Calculated properties

When a Si vacancy in cubic cobalt disilicide (CoSi₂) (Fm3̄m, #225) is calculated with RPBE (remark: the same calculation in r2SCAN missed its lab check on diffusion in compounds), the defect formation energy (effective), E_f^eff, for the on-stoichiometry crystal at 300 °C is 2.04 eV.
When Ta_Al-V_Al pair in tetragonal tantalum trialuminide (Al₃Ta) (I4/mmm, #139) (TiAl3 prototype, Pearson symbol tI8) is calculated with GGA-PBEsol (remark: the same calculation in r2SCAN missed its lab check on diffusion in compounds), the defect formation energy (effective), E_f^eff, for the on-stoichiometry crystal at 300 °C is 2.62 eV.
When the Cu vacancy on Al-terminated C2/m CuAl(110) (ideal bulk cut, most stable termination, unit cell with β = 125°) is calculated with GGA-PBEsol (remark: not checked against measurements; its lowest form is Al vacancy plus Al on Cu's site; a lower form of the defect may exist; may depend on the cell's size; this ideal face wouldn't be stable in equilibrium), the E_f,eff (300 °C, stoichiometric bulk reference) is -0.20 eV.
We ran r²SCAN on Zr vacancy in Al3Zr (I4/mmm) (D023 structure) (remark: this method missed its lab check on diffusion in compounds) and found that its defect formation energy (effective), E_f^eff, for the on-stoichiometry crystal at 300 °C is 1.62 eV.
We ran GGA-PBEsol on the Zr adatom on Si-terminated CrB-type ZrSi(010) (ideal cut, lowest-energy termination) (remark: not checked against measurements; uses lower magnetic states in which it wasn't relaxed) and found that its E_f,eff (300 °C, stoichiometric bulk reference) is 2.83 eV.
When the Ni vacancy on Si-terminated fluorite NiSi2(311) (bulk-truncated surface, most stable termination) is calculated with RPBE (remark: not checked against measurements; its lowest form is Si vacancy plus Si on Ni's site; which defect holds an off-stoichiometry is unsure; a lower form of the defect may exist; may depend on the cell's size; this ideal face wouldn't be stable in equilibrium), the E_f,eff (300 °C, stoichiometric bulk reference) is -0.29 eV.
We ran RPBE on interstitial Al in Al3Li (Pm-3m) (remark: not checked against measurements; its lowest form is Al on Li's site plus Li interstitial) and found that its defect formation energy (effective), E_f^eff, for the on-stoichiometry crystal at 300 °C is 2.19 eV and its association energy (energy released on pairing) for Al on Li's site and Li interstitial is 0.02 eV.
We ran r²SCAN on a Ni vacancy in cubic trinickel silicide (Ni₃Si) (Pm3̄m, #221) (remark: this method missed its lab check on diffusion in compounds; uses lower magnetic states in which it wasn't relaxed) and found that its defect formation energy (effective), E_f^eff, for the on-stoichiometry crystal at 300 °C is 1.47 eV.
When the Sc adatom on the Sc-terminated C15 Al₂Sc(100) surface (bulk-truncated surface, most stable termination) is calculated with RPBE (remark: not checked against measurements; its lowest form is Sc on Al's site plus Al adatom; uses lower magnetic states in which it wasn't relaxed; this ideal face wouldn't be stable in equilibrium), the E_f,eff (300 °C, stoichiometric bulk reference) is 0.48 eV.
We ran RPBE on the Y vacancy on Al/Y-terminated C15 Al2Y(111) (bulk-truncated surface, most stable termination) (remark: not checked against measurements; uses lower magnetic states in which it wasn't relaxed; this ideal face wouldn't be stable in equilibrium) and found that its E_f,eff (300 °C, stoichiometric bulk reference) is 0.18 eV.
We ran GGA-PBEsol on the Al vacancy on Al-terminated fluorite PtAl2(111) (bulk-truncated surface, most stable termination) (remark: not checked against measurements) and found that its E_f,eff (300 °C, stoichiometric bulk reference) is 1.18 eV.
We ran GGA-PBEsol on Os-Al divacancy in Os2Al3 (I4/mmm) (remark: the same calculation in r2SCAN missed its lab check on diffusion in compounds; uses lower magnetic states in which it wasn't relaxed) and found that its defect formation energy (effective), E_f^eff, for the on-stoichiometry crystal at 300 °C is 3.37 eV.
When the Al adatom on the Al-terminated (100) surface of CsCl-type RuAl (bulk-truncated surface, most stable termination) is calculated with RPBE (remark: not checked against measurements; uses lower magnetic states in which it wasn't relaxed), the E_f,eff (300 °C, stoichiometric bulk reference) is 1.88 eV.
We ran r²SCAN on the Zr adatom on Si-terminated C49 ZrSi2(021) (ideal cut) (remark: not checked against measurements; a lower form of the defect may exist; uses lower magnetic states in which it wasn't relaxed; another, rearranged cut of this plane is lower; this ideal face wouldn't be stable in equilibrium) and found that its E_f,eff (300 °C, stoichiometric bulk reference) is 1.99 eV.
We ran GGA-PBEsol on a single Al adatom on the La-terminated (100) surface of C15-Al₂La (bulk-truncated surface, most stable termination) (remark: not checked against measurements; this ideal face wouldn't be stable in equilibrium) and found that its E_f,eff (300 °C, stoichiometric bulk reference) is 0.07 eV.
We ran GGA-PBEsol on the Al vacancy on Al/Cu-terminated D513 Cu2Al3(11-20) (bulk-terminated surface) (remark: not checked against measurements; this ideal face wouldn't be stable in equilibrium) and found that its E_f,eff (300 °C, stoichiometric bulk reference) is 0.85 eV.
When a Si interstitial in tetragonal dihafnium silicide (Hf₂Si) (I4/mcm, #140) is calculated with r²SCAN (remark: not checked against measurements), the defect formation energy (effective), E_f^eff, for the on-stoichiometry crystal at 300 °C is 4.72 eV.
We ran RPBE on a Si interstitial in orthorhombic titanium disilicide (TiSi₂) (Cmcm, #63) (remark: not checked against measurements) and found that its defect formation energy (effective), E_f^eff, for the on-stoichiometry crystal at 300 °C is 4.03 eV.
When a Hf vacancy in tetragonal HfAl₃ (I4/mmm, #139) (TiAl3 prototype, Pearson symbol tI8) is calculated with GGA-PBEsol (remark: the same calculation in r2SCAN missed its lab check on diffusion in compounds), the defect formation energy (effective), E_f^eff, for the on-stoichiometry crystal at 300 °C is 1.96 eV.